Calculated properties

According to r²SCAN+rVV10, CoCp(CO)2 adsorbed on α-cristobalite SiO2(101) with 4.9 Si-CH3 per nm² (0.61 intact molecules per nm²) (remark: not checked against measurements) has a ΔE_ads (negative means binding) of -0.49 eV.
At the HSE06 on r²SCAN geometries level, a Ga atom (bonded to 4 O; 3.94 Å from the defect) at an O vacancy with one H 3.5 Å away (charge -1; as H on metal; the missing O was bonded to 1 In and 2 Ga; the metals nearest to the vacant site are In at 1.5 Å, Ga at 1.7 Å, In at 2.6 Å, Ga at 2.9 Å and Ga at 3.2 Å) in amorphous mixed oxide of indium, gallium and zinc in the atomic proportions 1:2:1 (remark: such values missed their lab check; a learned potential made the glass; metals trap two of the electrons, and in HSE06 such forms are almost never as stable as charge +1) shows a ⁷¹Ga quadrupole coupling constant (C_Q) of 22.7 MHz.
At the rev-vdW-DF2 level, the band of the bend of GeH bonded to three Si (2 modes per cell) at the reacting site before the step O-H* + HfCl4 → O-HfCl3* + HCl on Si0.5Ge0.5(100) with OH on the Si atom and H on the Ge atom of every dimer, alternating sides along the row (cell area 1.2 nm²) (remark: one random arrangement of the alloy) shows an intensity-weighted band center in the harmonic approximation of 536 1/cm.
At the PW6B95-D3(BJ)//ωB97X-D3(BJ) level, the gas-phase ligand exchange WF6 + In(CH3)3 → W(CH3)F5 + In(CH3)2F (remark: not checked against measurements) shows a 298 K reaction enthalpy of 48.2 kJ/mol.
At the HSE06 level, Mg incorporated on the Ti sublattice complexed with an O vacancy in rutile titanium(IV) oxide (P42/mnm) (charge -1, spin 1/2, about C1 symmetry, nucleus: Ti with 6 O at 1.92 to 2.00 Å, 3.58 Å from the atom with the most spin, mean of 2 alike) shows a Voronoi spin population of the atom of 0.015 electrons, a net s-electron spin within the atom's projector augmented-wave sphere of 0.001 electrons, a p-orbital spin population in the atom's PAW sphere of 0.001 electrons and a d contribution to the site's PAW-sphere spin magnetisation of 0.015 electrons.
At the r²SCAN level, P on C's site next to Sc on Si's site in 4H-SiC (P63mc) (4H polytype, charge 0, on the C site with 4 Si at 1.89 Å and the Si site with 4 C at 1.88 to 1.89 Å, atom: Sc with 4 C at 2.08 to 2.38 Å, 1 P at 2.43 Å and 3 Si at 2.68 Å, part of the defect) shows a Sc Bader charge q (ground state) of 1.63 e.
According to r²SCAN with a full core hole, an O atom (of a hydroxyl; neighbours Zn at 2.03 Å (which has 3 O), In at 2.23 Å (6 O); H at 0.985 Å; 0.98 Å from the defect) at interstitial H (charge +1; as a hydroxyl; nearest metals Zn at 2.4 Å, In at 2.6 Å, Zn at 2.8 Å, Ga at 3.2 Å and Ga at 3.4 Å) in amorphous mixed oxide of indium, gallium and zinc in the atomic proportions 3:2:1 (broadening = 1 eV, energy calibrated to expt. ZnO peak) (remark: such values missed their lab check; a learned potential made the glass) has an O K-edge XANES onset energy at σ = 0.25 Mb of 532.93 eV, a center of mass of the O K-edge XAS spectrum between 528 and 548 eV of 539.08 eV, an O K-edge XANES peak energy (peak 1 of 4) of 534.6 eV, an O K-edge XAS peak position (peak 2 of 4) of 536.3 eV, an energy of the 3rd of 4 peaks in the O K-edge XAS spectrum of 538.6 eV and a location of the 4th of 4 maxima in the O K-edge absorption cross-section of 545.2 eV.
At the transition-state theory on PBEsol with r²SCAN+rVV10's prefactor level, a single Hf adatom at a close-packed step of Mo(110) (remark: the same calculation in r2SCAN+rVV10 missed its lab check on barriers) shows a per-path rate constant for adatom hopping on the terrace at 25 °C of 1.3e+06 s⁻¹, a per-path rate constant for adatom hopping on the terrace at 100 °C of 2.1e+07 s⁻¹, a per-path rate constant for adatom hopping on the terrace at 250 °C of 4.9e+08 s⁻¹ and a per-path rate constant for adatom hopping on the terrace at 400 °C of 2.8e+09 s⁻¹.
At the transition-state theory on r²SCAN+rVV10 level, the reaction N-SiH(NMe2)2* + NH2 → N-SiH(NH2)(NMe2)* + NMe2 (ligand's substitution by a radical; following N-H* + SiH(NMe2)3 → N-SiH(NMe2)2* + HNMe2; the grafted Si is bonded to one NH of the surface) on β-Si3N4(0001) bearing 6.0 NH2 groups and 6.0 NH groups per nm² (1.50 nm² surface cell) (remark: not checked against measurements; a barrierless path may exist) shows a log10 of the reaction rate per free site in s⁻¹ from the gas at 1 Torr and 100 °C of 2.2, a log10 of the reaction rate per free site in s⁻¹ from the gas at 1 Torr and 200 °C of 2.1, a log10 of the reaction rate per free site in s⁻¹ from the gas at 1 Torr and 300 °C of 2.1 and a log10 of the reaction rate per free site in s⁻¹ from the gas at 1 Torr and 400 °C of 2.1.
According to HSE06, Au_Si–H complex near the interface of HfO2/SiO2 on Si0.75Ge0.25(001) strained to Si (depth 3.0 Å in Si0.75Ge0.25 from interface 1, upper Si0.75Ge0.25(001)/SiO2 interface) (remark: one site in one model) has a total spin magnetization in charge state -1 of 1 μB and a largest atomic Hirshfeld spin population, on Si, charge state -1 of 0.21 μB.
According to r²SCAN, interstitial carbon near the interfaces of SiO2 on the polar basal faces of 4H-SiC (6.1 Å deep on the 4H-SiC side of interface 2, C-face 4H-SiC(000-1)/SiO2, 1 C + 2 Si bonds at q = +2, 4 Si bonds at q = -2) (remark: one site in one model; a lower state of another sort isn't counted; the defect moves or rebonds away from this site; its depth differs with its charge; the same calculation in HSE06 missed its lab check) has a Fermi level above the 4H-SiC VBM at which charge states -1 and -2 have equal formation energy of 2.31 eV.
According to r²SCAN with semicore states, an In atom (bonded to 6 O at 2.06 to 2.61 Å) in amorphous In-Zn oxide (In:Zn = 5:1) (defect-free, quenched sample 4) (remark: such values missed their lab check, which had only other elements; a learned potential made the glass) has a ¹¹⁵In quadrupolar coupling constant C_Q of 152 MHz.
According to optB88-vdW//rev-vdW-DF2, the Mo3Si(110) surface reaction SiH2Cl2* → SiHCl2* + H* (Si-terminated slab, 8.9 at./nm² of preadsorbed Si) (surface cell area 1.35 nm²) (remark: not checked against measurements) has a reaction energy with each species adsorbed separately of -0.78 eV.
At the PBE0-D3(BJ)/SMD//B3LYP-D4 level, Ga–N bond cleavage in GaCl2(H2O)-NHGa(OH)2(H2O) (a cluster model of GaN) by HCl in aqueous solution (microsolvated by 3 additional H2O, c(preassociated etchant) = 1 mol/L, entering ligand first adds to the metal center) (remark: this method missed its lab check; the change with temperature is unreliable; the metal has fewer neighbors than in many solids, so may react far more easily than its film; the metal may hold too few waters; ωB97M-V's barriers on metals are below measured ones; forms with a further bridge, which can be much lower, were left out) shows a log10 k (Eyring, per bond, k in s⁻¹, 80 °C, 1 M preassociated etchant) of 2.2.
According to TASK, the F-decorated V_N near the interface between Si3N4 and the polar GaN surfaces (Ga-face (0001) GaN/a-Si3N4 interface 1, 5.1 Å into the Si3N4) (remark: one site in one model; includes a wider rearrangement of the stack; the same calculation in HSE06 missed its lab check) has a defect transition level (+2/0) above EV of GaN of 2.83 eV.
At the r²SCAN level, an O atom (neighbours Ga at 1.86 Å (which has 3 O), Ga at 1.88 Å (4 O), Zn at 1.96 Å (4 O); 2.74 Å from the defect) at an O vacancy with one H 3.6 Å away (charge 0; as H on metal; the missing O was bonded to 1 Ga and 3 Zn; the metals nearest to the vacant site are Zn at 1.4 Å, Ga at 1.8 Å, Ga at 3.2 Å, Zn at 3.4 Å and Ga at 3.6 Å) in amorphous mixed oxide of indium, gallium and zinc in the atomic proportions 1:3:2 (remark: not checked against measurements; a learned potential made the glass; this form is never the stable one in HSE06) shows a one-third of the trace of the ¹⁷O hyperfine tensor of -55.2 MHz, a principal ¹⁷O hyperfine coupling constant of smallest magnitude of -44.4 MHz, a principal ¹⁷O hyperfine coupling constant of intermediate magnitude of -44.8 MHz and a largest-magnitude principal value of the ¹⁷O hyperfine tensor of -76.5 MHz.
At the r²SCAN+rVV10 on rescaled rev-vdW-DF2 geometries level, the H_Si defect 0.7 Å beneath the Si/Ti-terminated (210) surface of TiSi (axes b < c < a, H sits at the side of the vacancy, whose formation is included) (remark: the same calculation in rev-vdW-DF2 missed its lab check on pure metals) shows a substitutional energy of H in place of Si (H from ½ H2 gas, Si to bulk Si) of 2.21 eV and a solute segregation energy (zero at the corresponding site 5.0 Å deep, negative where this site is more stable) of 0.27 eV.
According to ωB97M-V without VV10//ωB97X-D3(BJ), gaseous SeMe(NEt2) (name: (diethylamido)(methyl)selenium) has a dipole moment of 1.63 D.
According to PBEsol, polar o-ZrO2 co-doped on the cation sublattice with La (9.38%) and V (9.38%) (zero external stress, random alloy modelled by one Zr26La3V3O64 SQS) (remark: not checked against measurements; the polar phase is strongly distorted) has an a of 5.365 Å, a b of 5.074 Å and a lattice constant c of 5.120 Å.
According to r²SCAN ΔSCF on r²SCAN+rVV10 geometries, a W atom (bonded to 6 F, and to O of the surface) of intact adsorbed WF6 on amorphous HfO2 with 6.7 F per nm² (coverage 0.84 per nm²) (remark: not checked against measurements; one small patch, and a learned potential made the glass; the surface is metastable, as it has a lower form; a bond of the surface opens; less sure, as electrons probably drifted into a level that the hole pulls down; less sure for a transition metal in a compound) has a XPS chemical shift of W 4f7/2 vs. W bonded to 6 F in WF6(g) of -3.03 eV and a screening contribution to the W 4f7/2 binding energy shift with respect to W bound to 6 F atoms in gaseous WF6 of -1.93 eV.
According to ωB97M-V/SMD//B3LYP-D4, aqueous-phase oxidation of the Si-Si bond of Si(OH)3-Si(SiH3)(GeH3)2 (SiGe cluster model) by PAA (microsolvated by 3 additional H2O, c(etchant) = 1 mol/L, oxidation in multiple steps) (remark: this method missed its lab check) has an electronic energy of the post-reaction complex with respect to the separated reactants of -582.9 kJ/mol.
At the r²SCAN level, a B-on-N antisite defect complexed with O incorporated on the N sublattice in h-boron nitride (P63/mmc) (experimental lattice constants, q = +1) (remark: such values missed their lab check) shows an initial-state N 1s core-level binding-energy shift relative to the perfect crystal (single atom 2.2 Å from the defect center, lower value of the 2 inequivalent sites at that distance) of 1.19 eV, an initial-state ΔEB(N 1s) w.r.t. perfect crystal (one atom at r = 2.2 Å from defect center, higher-valued of 2 site types at this r) of 1.30 eV, an initial-state N 1s core-level binding-energy shift relative to the perfect crystal (single atom 3.3 Å from the defect center, lower value of the 2 inequivalent sites at that distance) of 1.28 eV, an initial-state ΔEB(N 1s) w.r.t. perfect crystal (one atom at r = 3.3 Å from defect center, higher-valued of 2 site types at this r) of 1.34 eV, an initial-state contribution to the N 1s XPS binding-energy shift from the pristine crystal, averaged over 2 atoms 3.4 Å from the defect centre of 0.63 eV and a N 1s binding energy shift relative to defect-free bulk in the initial-state approximation (single atom 3.7 Å from the defect centre) of 1.22 eV.
At the r²SCAN molecular dynamics level, the recoil ejection of Cl from the surface of hydroxylated α-Al2O3(0001), with 15.3 bridging OH per nm², then modified (added HCl: 0.7 per nm²) (kick along the outward normal to the Cl atom, which has no covalent bonds to the surface and is outermost, 1.37 nm² cell at 0 K, one trajectory after a recoil of 6.084 eV) shows a largest force drawing Cl back toward the surface of 1.41 eV/Å, an outward normal displacement of Cl at peak force of 0.74 Å, an exit angle relative to the surface normal as the chlorine breaks free of 2 degrees, a lateral translational energy of Cl upon detachment from the surface of 0.00 eV, a kinetic energy of the substrate when Cl clears the surface of 0.07 eV and a maximum atomic displacement in the slab as the Cl atom clears the surface of 0.28 Å.
At the PW6B95-D3(BJ)//ωB97X-D3(BJ) level, the gas-phase ligand exchange GeH2Cl2 + SiH4 → GeH3Cl + SiH3Cl (remark: not checked against measurements) shows an activation enthalpy ΔH‡ at 298 K for the singlet pathway from isolated reactants of 150.9 kJ/mol.
At the r²SCAN+rVV10//rev-vdW-DF2 level, the reaction IrO(CH2CHCH2)* → IrO* + CH2CHCH2* on Ir(100) (remark: this method puts whole depositions too far uphill) shows a reaction energy with each species adsorbed separately of -1.03 eV.
At the RPBE level, cubic strontium difluoride (SrF2) (Fm-3m) (CaF2 prototype, tensile axis ∥ [110], all other σij = 0) (remark: past the first instability in r2SCAN) shows a true stress in tension at 15% strain of 6.34 GPa, a true stress in tension at 17.5% strain of 6.71 GPa, a true stress in tension at 20% strain of 6.94 GPa, a true stress in tension at 22.5% strain of 7.03 GPa, a true stress in tension at 25% strain of 7.00 GPa and a true stress in tension at 27.5% strain of 6.92 GPa.
According to rev-vdW-DF2//r²SCAN+rVV10, the reaction CH3* → CH2* + H* (decomposition of an adsorbed fragment; the group's H moves to a surface C atom that is bonded to its site) at two bonded surface atoms (C-CH3 and bare C) on diamond(110) that is otherwise H-covered (1.07 nm² supercell) (remark: not checked against measurements) has a reaction energy of 0.00 eV.
According to r²SCAN+rVV10, the band of the symmetric Ge-B stretch of BH2 bonded to two Ge (one mode per cell) at the reacting site after the step B2H6(g) → BH3* + BH3(g) (at two bonded surface atoms (bare Ge and bare Ge)) on otherwise H-saturated Ge(110) surface (cell area 1.4 nm²) (remark: the product may have lower forms) has a mean length of the bonds involved in the stretch of 2.196 Å and a Cartesian spring constant between the bonded atoms along the internuclear axis of 4.6 eV/Å².
At the RPBE on rescaled r²SCAN geometries level, a freestanding NW (wire axis ∥ [0001], D = 1.22 nm) of trigonal Al3Cu2 (P-3m1) (40-atom Al24Cu16 repeat unit) (remark: this method missed its lab check on elements' work functions) shows a work function of 4.31 eV.
At the r²SCAN-D4//ωB97X-D3(BJ) level, the gas-phase dissociative ionization YCl3(py) + e⁻ → YCl2(py) + Cl⁺ + 2 e⁻ (py: pyridine) (remark: not checked against measurements) shows a thermodynamic threshold energy at 0 K of 18.18 eV.
According to HSE06 on r²SCAN geometries, an O atom (bonded to 2 In, 1 Ga and 1 Zn; 2.89 Å from the defect) at interstitial H (charge -1; as H on metal; nearest metals Zn at 1.6 Å, In at 1.9 Å, Zn at 2.5 Å, Ga at 3.5 Å and Ga at 3.5 Å) in amorphous InGaZnO4 (a-InGaZnO4) (remark: such values missed their lab check; a learned potential made the glass; usually not the lowest form at this charge) has a ¹⁷O quadrupolar coupling constant C_Q of 2.85 MHz.
According to PBEsol, diffusion of the substitutional Cl–Rh-vacancy pair along the Σ3 (111)[1-10] STGB of CsCl-type RhAl (remark: not checked against measurements) has a segregation energy of the defect from the RhAl lattice interior (negative = trapped at the boundary) of -1.57 eV.